Calculated properties

Task: estimate the DFT-PBEsol result for a 5-atom Sb cluster on the bare RuAl(110) surface (most stable configuration found, no reaction with the surface) (remark: the same calculation in r2SCAN+rVV10 missed its lab check).
Answer: binding energy per atom against isolated adatoms (positive if bound) 0.05 eV, energy to detach one atom as an isolated adatom 0.08 eV, binding energy per atom against free atoms (positive if bound) 4.65 eV and energy to split into adsorbed clusters of 3 and 2 atoms 0.11 eV

Task: estimate the RPBE result for a Ge dangling bond (backed by three O) near the interface of GeO2 on Ge(001) (3.7 Å into the amorphous GeO2 from interface 2, total charge 0, reaction: Ge-H + HCl → Ge-Cl + H2) (remark: one path at one site in one model; an end point may not be fully relaxed; the reactants have a lower arrangement; not checked against measurements).
Answer: energy of the initial state relative to the neutral passivated site alone and HCl in the gas 0.43 eV

Q: What does r2SCAN+rVV10//rev-vdW-DF2 give for the reaction AlH2(Cp)* → AlH(Cp)* + H* on Al-terminated NiAl(100) (remark: the same calculation in rev-vdW-DF2 missed its lab check)?
A: The energy of the transition state relative to the gas-phase reactant is -3.01 eV.

Q: What does DFT-HSE06 give for manganese on the zirconium site in monoclinic zirconium(IV) oxide (charge +2, spin 1/2, about C1 symmetry, nucleus: O with 1 Mn at 1.84 Å and 2 Zr at 2.11 to 2.19 Å, 1.84 Å from the atom with the most spin) (remark: the ground state is unsure; may be spin-contaminated)?
A: The principal ¹⁷O hyperfine value (smallest in size) is -10.1 MHz, the principal ¹⁷O hyperfine value (middle in size) is -12.2 MHz, the principal ¹⁷O hyperfine value (largest in size) is 32.2 MHz and the core-polarization part of the isotropic ¹⁷O hyperfine coupling is 0.59 MHz.

Q: What does DFT-HSE06 give for an N vacancy with added H near the interface of Si3N4 on the polar faces of GaN (1.2 Å into the amorphous Si3N4 from interface 1, the Ga face, (0001), of GaN against Si3N4) (remark: one site in one model; shallow levels aren't counted; the passivant doesn't stay bonded at the defect)?
A: The stable charge with the Fermi level at the VBM of GaN is 2 e and the stable charge with the Fermi level at the CBM of GaN is 0.00 e.

Q: What does rev-vdW-DF2 give for Nb substituted for one Si atom 5.1 Å below the Si-terminated C49-TiSi2(021) surface (a < c < b setting) (remark: this method missed its lab check on pure metals; the real surface would probably be partly covered by its own adatoms)?
A: The substitution energy (Nb taken from solid Nb, Si returned to solid Si) is 2.14 eV.

Task: estimate the PBE0-D3(BJ)/SMD//B3LYP-D4 result for the aqueous-phase H2O2 oxidation of the Si(OH)3-SiH2F cluster model of Si at its Si-Si bond (microsolvated by 3 additional H2O, c(etchant) = 1 mol/L, oxidation in multiple steps) (remark: this method missed its lab check; the change with temperature is unreliable).
Answer: log10 of the Eyring rate per bond in s⁻¹ (80 °C, 1 mol/L of etchant) 2.9

Q: What does DFT-r2SCAN give for a dangling bond on a Ga atom back-bonded to two As and one O, near the interface between Al2O3 and In0.5Ga0.5As(001) terminated by cations (0.5 Å into the In0.5Ga0.5As from interface 2, the lower cation-terminated (001) face of In0.5Ga0.5As against Al2O3, total charge 0, reaction: Ga-F + H2O → Ga-OH + HF) (remark: one path at one site in one model; an end point may not be fully relaxed; more than one step, with one saddle converged; the path dips below its start; the path dips below its end; only H's modes are counted; not checked against measurements)?
A: The zero-point correction to the forward barrier (with hydrogen) is -0.049 eV, the zero-point correction to the forward barrier (with deuterium) is -0.035 eV, the zero-point correction to the reverse barrier (with hydrogen) is -0.030 eV, the zero-point correction to the reverse barrier (with deuterium) is -0.021 eV, the zero-point correction to the reaction energy (with hydrogen) is -0.019 eV and the zero-point correction to the reaction energy (with deuterium) is -0.014 eV.

Q: What does r2SCAN+rVV10 give for one adsorbed tungsten atom on a dimerized Si(100)-(2×1) surface whose dimer atoms each carry a single hydrogen atom (remark: this method missed its lab check on metal adatoms; one such structure, met by chance)?
A: The adsorption energy from the free atom, once it has entered or rearranged the surface is -4.904 eV.

Q: What does r2SCAN+rVV10 give for Pca2₁ ZrO2 with 12.5% Pr on cation sites, compensated by vacancies on 3.12% of O sites (σ = 0, single SQS configuration, Zr28Pr4O62) (remark: not checked against measurements; the polar phase is strongly distorted)?
A: The Hill bulk modulus is 197 GPa and the Hill shear modulus is 85 GPa.

Task: estimate the DFT-r2SCAN result for antimony on the zinc site in wurtzite zinc monoxide [P6_3mc] (M_tot = 0 μ_B at q = +3, M_tot = 1 μ_B at q = +2, metastable state at q = +3) (remark: one charge is never the lowest (negative U); such values missed their lab check).
Answer: relaxation energy (charge +3, from the geometry of charge +2) 0.77 eV, Huang Rhys factor (charge +3, from the geometry of charge +2) 15, effective phonon energy (charge +3, along the +3/+2 configuration coordinate) 48 meV and effective phonon energy (charge +2, along the +3/+2 configuration coordinate) 40 meV

Task: estimate the DFT-r2SCAN result for an In atom (bonded to 5 O; 3.56 Å from the defect) at interstitial H (charge +1; as a hydroxyl; nearest metals Ga at 2.5 Å, Ga at 2.6 Å, Ga at 2.8 Å, Ga at 2.9 Å and In at 3.1 Å) in amorphous In-Ga oxide (In:Ga = 1:2) (remark: such values missed their lab check, which had only other elements; a learned potential made the glass; includes a lasting rearrangement of the glass).
Answer: quadrupole coupling C_Q of ¹¹⁵In 214 MHz and field-gradient asymmetry η 0.14

Q: What does r2SCAN on r2SCAN+rVV10 geometries give for a surface O atom (bonded to 3 W, and to Mo of the adsorbate; 0.1 Å above the adsorbate-free surface's top heavy atom) beside the adsorbed product of the step MoO2Cl2 → MoO2Cl* + Cl* on (110) surface of tungsten with a 2×1 superstructure of oxygen in threefold hollows at half-monolayer coverage (areal coverage of 0.88 per square nanometer) (remark: the product may have lower forms)?
A: The Bader charge of O (ground state) is -1.18 e and the Bader charge of O (with the core hole, counting its charge) is -0.79 e.

Task: estimate the DFT-HSE06 result for a C vacancy near the interface of Al2O3 on 4H-SiC(0001) (4.0 Å into the 4H-SiC from interface 1, the Si face, (0001), of 4H-SiC against Al2O3, at a site bonded to 4 Si) (remark: one site in one model; this method missed its lab check).
Answer: vertical level above valence band of 4H-SiC (charge +2 to +1) 2.09 eV, relaxation energy after the vertical transition (charge +2 to +1) 0.58 eV, vertical level above valence band of 4H-SiC (charge +1 to +2) 0.81 eV, relaxation energy after the vertical transition (charge +1 to +2) 0.70 eV and mass-weighted displacement ΔQ between the charge states (+2/+1) 2.2 amu^½ Å

Q: What does DD-PBE0 on HSE06 geometries give for a lanthanum–aluminum defect pair (La_Zr–Al_Zr) in hafnium zirconate (HfZrO4) [Pc] (polar orthorhombic phase, Hf and Zr in alternate (001) planes, charge -1, spin 1/2, about C1 symmetry, nucleus: Al with 4 O at 1.82 to 1.87 Å, part of the defect, 2.82 Å from the atom with the most spin) (remark: this charge is never the stable one)?
A: The quadrupole coupling eQVzz/h of ²⁷Al is -8.98 MHz and the net spin on the atom (in its Voronoi cell) is -0.005 electrons.

Q: What does DFT-r2SCAN give for an O vacancy–F complex in the interface region of SiO2 on Si(001), model no. 3 (0.3 Å on the silicon side of interface no. 1) (remark: one site in one model; not checked against measurements)?
A: The binding energy (positive if bound) relative to interstitial F 8.1 Å into the Si (Fermi level at the VBM of Si) is 1.84 eV, the binding energy (positive if bound) relative to interstitial F 8.1 Å into the Si (Fermi level at mid-gap of Si) is 1.84 eV and the binding energy (positive if bound) relative to interstitial F 8.1 Å into the Si (Fermi level at the CBM of Si) is 1.80 eV.

Q: What does r2SCAN+rVV10 give for a surface O atom (bonded to Si, and to In of the adsorbate; 0.3 Å below the adsorbate-free surface's top heavy atom) beside the adsorbed product of the step O-InMe2* → O-In(CH2)* + CH4 (earlier: InMe3 binds at O-H and loses Me as CH4) on α-cristobalite SiO2(101) with 4.9 single silanols per nm² (coverage 0.61 per nm²) (remark: the product may have lower forms)?
A: The bond length O-Si is 1.61 Å and the bond length O-In (to the adsorbate) is 2.03 Å.

Q: What does transition-state theory with Eckart tunneling on ωB97M-V//ωB97X-D3(BJ) give for the gas-phase abstraction reaction between Al(N(CH3)2)3 and CH3 producing Al(CH3NCH2)(N(CH3)2)2 plus CH4?
A: The log10 of the reaction probability per collision (100 °C, high-pressure limit) is -7.9, the log10 of the reaction probability per collision (200 °C, high-pressure limit) is -7.1, the log10 of the reaction probability per collision (300 °C, high-pressure limit) is -6.5 and the log10 of the reaction probability per collision (400 °C, high-pressure limit) is -6.1.

Task: estimate the rev-vdW-DF2 result for an ordered monolayer of the phosphonic acid C11H23O3P (R-PO(OH)2 → RPO3H* + ½ H2, R = undec-10-enyl) on bare Cu(100) (4.51 molecules per nm², 2 per cell) (remark: this kind of calculation missed its lab check).
Answer: monolayer thickness (from the uncoated surface's top atom to the molecules', not counting H) 14.0 Å

Task: estimate the DD-PBE0 on HSE06 geometries result for F on O's site next to La on Hf's site in HfO2 [Pca21] (charge -1, spin 1/2, on the O site with 3 Hf at a mean 2.10 Å, about C1 symmetry, nucleus: Hf with 7 O at 2.03 to 2.26 Å, 5.74 Å from the atom with the most spin) (remark: hardly checked against measurements for such a metal; this charge is never the stable one; the electron may be partly the host's own; the orbital term is left out, and may be large; the isotropic part lacks core polarization).
Answer: isotropic ¹⁷⁷Hf hyperfine coupling a 15.6 MHz and axial ¹⁷⁷Hf hyperfine coupling b (A∥ = a + 2b) 0.42 MHz

Task: estimate the rev-vdW-DF2 result for the reaction Ru(hfac)2(CO)2* → Ru(CF3C(O)CC(CF3)O)(hfac)(CO)2* + H* on Ru(0001) precovered with 13.2 Al per nm² (1.59 nm² cell, hfac: hexafluoroacetylacetonate) (remark: this method missed its lab check on clean surfaces' barriers; the surface itself rearranges; an adsorbed state may be short-lived; the barrier may be too high, as the path starts above the reactants' lowest state; the layer rearranges into a higher form than its reference, and a lower one may exist; the search may have missed a lower arrangement of the layer).
Answer: activation barrier from the adsorbed reactant 1.61 eV

Q: What does HSE06 on r2SCAN geometries give for an O atom (bonded to 3 Ga at 1.87 to 1.91 Å) in amorphous Ga-Zn oxide (Ga:Zn = 5:1) (defect-free, quenched sample 4) (remark: such values missed their lab check; a learned potential made the glass)?
A: The quadrupole coupling C_Q of ¹⁷O is 5.87 MHz.

Q: What does dielectric-dependent r2SCAN hybrid on r2SCAN geometries give for substitutional Cd on the Ga site at the Ga-core 90° Shockley partial in gallium monoarsenide (GaAs) [F-43m] (Burgers vector 1/6⟨112⟩, line along ⟨110⟩, glide plane (111), core structure: glide set, with the double-period reconstruction, one defect per 16.0 Å of line) (remark: the same calculation in r2SCAN missed its lab check in Si; includes the potential of a charged line, which depends on the cell)?
A: The binding energy to the dislocation (positive if they attract, Fermi level at mid-gap, charge +1 at the core and -1 in the bulk) is 0.33 eV.

Q: What does r2SCAN+rVV10 give for the etch step (*Ge)GeCl3 + *Ge-Cl → *Ge-*Ge + GeCl4(g), where the two that stay were already bonded before the step (GeCl4 leaving, with a neighbour's Cl; once the site has reacted with 2 HCl) on Ge(111), with one Cl on each top Ge atom (1.25 nm² cell) (remark: includes the strain of a crowded layer; its electronic state is in doubt)?
A: The zero-point correction to the activation barrier is -0.04 eV.

Q: What does DFT-r2SCAN give for an O atom (bonded to 2 In and 1 Ga at 1.87 to 2.10 Å) in amorphous In-Ga oxide (In:Ga = 2:1) (defect-free, quenched sample 4) (remark: such values missed their lab check; a learned potential made the glass)?
A: The quadrupole coupling C_Q of ¹⁷O is 5.23 MHz and the field-gradient asymmetry η is 0.42.

Q: What does DFT-HSE06 give for an yttrium–lanthanum defect pair (Y_Al–La_Al) in corundum (aluminum(III) oxide) (charge +1, spin 1/2, about C1 symmetry, nucleus: Al with 6 O at 1.84 to 1.97 Å, 1.87 Å from the atom with the most spin) (remark: the isotropic part lacks core polarization)?
A: The principal ²⁷Al hyperfine value (smallest in size) is -9.18 MHz, the principal ²⁷Al hyperfine value (middle in size) is -10.9 MHz and the principal ²⁷Al hyperfine value (largest in size) is -11.7 MHz.

Q: What does DD-PBE0 on HSE06 geometries give for O on C's site next to Ti on Si's site in 4H-SiC [P63mc] (4H polytype, charge +1, spin 1/2, on the hexagonal site of C and the quasi-cubic site of Si, about Cs symmetry, nucleus: Si with 4 C at 1.86 to 1.91 Å, 3.24 Å from the atom with the most spin) (remark: the isotropic part lacks core polarization)?
A: The isotropic ²⁹Si hyperfine coupling a is -43.4 MHz and the axial ²⁹Si hyperfine coupling b (A∥ = a + 2b) is -1.68 MHz.

Task: estimate the HSE06 on r2SCAN+rVV10 geometries result for wurtzite ZnO with Ca on 8.33% of the cation sites ((0001) film at +1% biaxial strain, one quasi-random Zn44Ca4O48 cell, uniform polarization reversal through the layered hexagonal structure).
Answer: theoretical band gap (at the transition state) 3.10 eV

Q: What does RPBE give for O on Se's site next to P on Se's site in 2H-WSe2 [P63/mmc] (2H polytype, at the measured lattice, charge 0, C1 symmetry, local vibrational mode: the 3rd highest of 7)?
A: The harmonic wavenumber is 467 cm-1.

Q: What does PBE0-D3(BJ)/SMD//B3LYP-D4 give for H3O⁺-mediated Si–N hydrolysis in the SiN_x cluster model Si(NH2)2(OH)-NHSiH3 in aqueous acid (1 extra explicit H2O, etchant concentration 1 mol/L, stepwise via adduct) (remark: this method missed its lab check; with so few waters the separated reactants lie too high, so the etchant seems too reactive)?
A: The Gibbs energy of the third intermediate relative to the separated reactants (adduct, 25 °C) is -68.9 kJ/mol, the Gibbs energy of the fourth transition state relative to the separated reactants (Si-N breaks, 25 °C) is -50.9 kJ/mol and the Gibbs energy of the product complex relative to the separated reactants (25 °C) is -128.7 kJ/mol.

Q: What does DD-PBE0 on r2SCAN geometries give for an interstitial Hf impurity in hydrogenated silicon nitride dielectric (amorphous SiN:H, [H] = 20 at.%) (0 charge state, average over supercells) (remark: not checked against measurements; the glass is a bond-switching model; a saddle is unconfirmed; a lower path may be missing; charge or spin leaves the guest in some cells; an electronic state is unsure; the glass settles at the lowest site, which raises the barrier)?
A: The barrier to migrate 10 Å from its lowest site is 6.58 eV.

Task: estimate the r2SCAN+rVV10//rev-vdW-DF2 result for the reaction Hhfac* → hfac* + H* on Al/Cu-terminated θ-CuAl2(101) (Hhfac: hexafluoroacetylacetone (enol), hfac: hexafluoroacetylacetonate) (remark: not checked against measurements; the surface itself rearranges).
Answer: reaction energy (each species adsorbed separately) -0.60 eV